Computed values

Compound & Case & Functional & Remark & Result \\
\hline
heavily doped InGaZnO₄ (R3m) in which 3.1×10²¹ tungsten atoms per cm³ replace 25% of the indium atoms & ordered uncharged dopants in a crystal with separate gallium and zinc layers, r2SCAN-optimized lattice of the undoped material, spin-orbit effects ignored & LAK on r2SCAN geometries & not checked against measurements; dopant states pin the Fermi level, so the carrier count is an estimate & shift on doping of the lowest level into which the conduction band edge splits (majority spin) -0.020 eV; spectral weight of the lowest level into which the conduction band edge splits (majority spin) 71 %; shift on doping of the second-lowest level into which the conduction band edge splits (majority spin) 0.506 eV; spectral weight of the second-lowest level into which the conduction band edge splits (majority spin) 26 % \\
P63mc 4H-SiC with 1.56% substitution of C by As (7.6×10²⁰ cm⁻³) & dopants: neutral and periodic, site: hexagonal, neighbors: 4 Si, lattice: undoped r2SCAN, site symmetry: 3m, SOC: off & r2SCAN & not checked against measurements; another form is close in energy, and other methods may prefer it & shift on doping of the lowest level into which the conduction band edge splits -0.257 eV; spectral weight of the lowest level into which the conduction band edge splits 27 %; shift on doping of the second-lowest level into which the conduction band edge splits -0.003 eV; spectral weight of the second-lowest level into which the conduction band edge splits 72 % \\
4H-SiC (P63mc) with In on 2.78% of the Si sites (1.3×10²¹ cm⁻³) & periodic array of neutral dopants, site beside 4 C (hexagonal), at the undoped r2SCAN lattice, site symmetry 3m, no spin-orbit coupling & HSE06 on r2SCAN geometries & not checked against measurements; another form is close in energy, and other methods may prefer it; its carriers are neither clearly free nor bound & shift on doping of the lowest level into which the conduction band edge splits (minority spin) 0.053 eV; spectral weight of the lowest level into which the conduction band edge splits (minority spin) 81 %; shift on doping of the second-lowest level into which the conduction band edge splits (minority spin) 0.248 eV; spectral weight of the second-lowest level into which the conduction band edge splits (minority spin) 16 % \\
heavily doped InGaZnO₄ (R3m) in which 1.4×10²¹ antimony atoms per cm³ replace 11.1% of the zinc atoms & ordered uncharged dopants in a crystal with separate gallium and zinc layers, r2SCAN-optimized lattice of the undoped material, spin-orbit effects ignored & HSE06 on r2SCAN geometries & not checked against measurements & shift on doping of the lowest level into which the conduction band edge splits -1.664 eV; spectral weight of the lowest level into which the conduction band edge splits 32 %; shift on doping of the second-lowest level into which the conduction band edge splits 0.336 eV; spectral weight of the second-lowest level into which the conduction band edge splits 66 % \\
3C-SiC (space group F-43m) doped with 3.0×10²¹ cm⁻³ Bi occupying 6.25% of the C sites & periodically repeated neutral dopants, lattice constants fixed at the undoped r2SCAN values, no SOC & TASK on r2SCAN geometries & not checked against measurements & shift on doping of the lowest level into which the conduction band edge splits -1.506 eV; spectral weight of the lowest level into which the conduction band edge splits 30 %; shift on doping of the second-lowest level into which the conduction band edge splits 0.252 eV; spectral weight of the second-lowest level into which the conduction band edge splits 63 % \\
Si₃Ge in the P-4m2 structure with 6.25% substitution of Ge by N (7.5×10²⁰ cm⁻³) & ordered alloy, periodic array of neutral dopants, at the undoped r2SCAN lattice, site symmetry m, no spin-orbit coupling & HSE06 on r2SCAN geometries & not checked against measurements; another form is close in energy, and other methods may prefer it & shift on doping of the lowest level into which the conduction band edge splits (minority spin) -0.110 eV; spectral weight of the lowest level into which the conduction band edge splits (minority spin) 69 %; shift on doping of the second-lowest level into which the conduction band edge splits (minority spin) 0.206 eV; spectral weight of the second-lowest level into which the conduction band edge splits (minority spin) 17 % \\
heavily As-doped 4H-SiC (P6_3mc) with 2.08% substitution on the C sublattice (1.0×10²¹ cm⁻³) & dopants: neutral and periodic, site: hexagonal, neighbors: 4 Si, lattice: undoped r2SCAN, site symmetry: 3m, SOC: off & LAK on r2SCAN geometries & not checked against measurements; another form is close in energy, and other methods may prefer it & shift on doping of the lowest level into which the conduction band edge splits -0.416 eV; spectral weight of the lowest level into which the conduction band edge splits 25 %; shift on doping of the second-lowest level into which the conduction band edge splits -0.091 eV; spectral weight of the second-lowest level into which the conduction band edge splits 8 %; shift on doping of the third-lowest level into which the conduction band edge splits -0.012 eV; spectral weight of the third-lowest level into which the conduction band edge splits 65 % \\
ZnO (P63mc) with Sb on 2.08% of the Zn sites (8.8×10²⁰ cm⁻³) & periodic array of neutral dopants, at the undoped r2SCAN lattice, site symmetry 3m, no spin-orbit coupling & HSE06 on r2SCAN geometries & not checked against measurements; another form is close in energy, and other methods may prefer it & shift on doping of the lowest level into which the conduction band edge splits -1.995 eV; spectral weight of the lowest level into which the conduction band edge splits 16 %; shift on doping of the second-lowest level into which the conduction band edge splits 0.188 eV; spectral weight of the second-lowest level into which the conduction band edge splits 81 % \\
2H-MoS₂ (P63/mmc) containing 2.3×10²¹ cm⁻³ substitutional N_S defects (6.25% of S sites) & bulk layered structure, periodically repeated neutral impurities, r2SCAN+rVV10 lattice of the pure host, spin-orbit coupling not included & HSE06 on r2SCAN+rVV10 geometries & not checked against measurements; its carriers are neither clearly free nor bound & shift on doping of the lowest level into which the conduction band edge splits 0.069 eV; spectral weight of the lowest level into which the conduction band edge splits 42 %; shift on doping of the second-lowest level into which the conduction band edge splits 0.193 eV; spectral weight of the second-lowest level into which the conduction band edge splits 22 %; shift on doping of the third-lowest level into which the conduction band edge splits 0.320 eV; spectral weight of the third-lowest level into which the conduction band edge splits 20 % \\
SnO2 (P42/mnm) with Bi on 4.17% of the Sn sites (1.1×10²¹ cm⁻³) & periodic array of neutral dopants, at the undoped r2SCAN lattice, no spin-orbit coupling & r2SCAN & not checked against measurements; its carriers are neither clearly free nor bound; the conduction band edge is ill-defined & shift on doping of the lowest level into which the conduction band edge splits (majority spin) -0.813 eV; spectral weight of the lowest level into which the conduction band edge splits (majority spin) 57 %; shift on doping of the second-lowest level into which the conduction band edge splits (majority spin) 0.772 eV; spectral weight of the second-lowest level into which the conduction band edge splits (majority spin) 42 % \\
2H-WS2 (P63/mmc) with N on 1.56% of the S sites (5.7×10²⁰ cm⁻³) & bulk layered crystal, periodic array of neutral dopants, at the undoped r2SCAN+rVV10 lattice, no spin-orbit coupling & TASK on r2SCAN+rVV10 geometries & not checked against measurements & shift on doping of the lowest level into which the conduction band edge splits 0.024 eV; spectral weight of the lowest level into which the conduction band edge splits 61 %; shift on doping of the second-lowest level into which the conduction band edge splits 0.089 eV; spectral weight of the second-lowest level into which the conduction band edge splits 33 % \\
2H-WS2 (P63/mmc) with Cl on 6.25% of the S sites (2.3×10²¹ cm⁻³) & bulk layered crystal, periodic array of neutral dopants, at the undoped r2SCAN+rVV10 lattice, no spin-orbit coupling & HSE06 on r2SCAN+rVV10 geometries & not checked against measurements & shift on doping of the lowest level into which the conduction band edge splits -0.608 eV; spectral weight of the lowest level into which the conduction band edge splits 20 %; shift on doping of the second-lowest level into which the conduction band edge splits -0.322 eV; spectral weight of the second-lowest level into which the conduction band edge splits 29 %; shift on doping of the third-lowest level into which the conduction band edge splits -0.131 eV; spectral weight of the third-lowest level into which the conduction band edge splits 29 % \\
InP (F-43m) at a substitutional O doping level of 3.1×10²⁰ cm⁻³ (P-site dopant fraction x = 1.56%) & periodic doping, neutral charge state, lattice vectors held at pristine r2SCAN+rVV10 values, SOC off & TASK on r2SCAN geometries & not checked against measurements; its carriers are neither clearly free nor bound; the conduction band edge is ill-defined & shift on doping of the lowest level into which the conduction band edge splits (minority spin) -0.630 eV; spectral weight of the lowest level into which the conduction band edge splits (minority spin) 34 %; shift on doping of the second-lowest level into which the conduction band edge splits (minority spin) 0.201 eV; spectral weight of the second-lowest level into which the conduction band edge splits (minority spin) 61 % \\
tantalum-doped P6₃mc ZnO with 2.08% substitution on the zinc sublattice (8.8×10²⁰ dopant atoms/cm³) & neutral impurities periodically arranged on sites of 3m symmetry, undoped crystal's r2SCAN cell dimensions, no spin-orbit interaction & LAK on r2SCAN geometries & not checked against measurements; the conduction band edge is ill-defined & shift on doping of the lowest level into which the conduction band edge splits -0.554 eV; spectral weight of the lowest level into which the conduction band edge splits 49 %; shift on doping of the second-lowest level into which the conduction band edge splits 0.678 eV; spectral weight of the second-lowest level into which the conduction band edge splits 46 % \\
Si₃Ge (space group P-4m2) with 12.5% of the Ge atoms replaced by B (1.5×10²¹ cm⁻³) & ordered alloy, neutral dopants in a periodic supercell, undoped r2SCAN lattice parameters, without SOC & LAK on r2SCAN geometries & not checked against measurements & shift on doping of the lowest level into which the conduction band edge splits 0.131 eV; spectral weight of the lowest level into which the conduction band edge splits 83 %; shift on doping of the second-lowest level into which the conduction band edge splits 0.423 eV; spectral weight of the second-lowest level into which the conduction band edge splits 15 % \\
3C-SiC (F-43m) with Bi on 1.56% of the C sites (7.6×10²⁰ cm⁻³) & periodic array of neutral dopants, at the undoped r2SCAN lattice, no spin-orbit coupling & HSE06 on r2SCAN geometries & not checked against measurements & shift on doping of the lowest level into which the conduction band edge splits -0.420 eV; spectral weight of the lowest level into which the conduction band edge splits 31 %; shift on doping of the second-lowest level into which the conduction band edge splits 0.033 eV; spectral weight of the second-lowest level into which the conduction band edge splits 66 % \\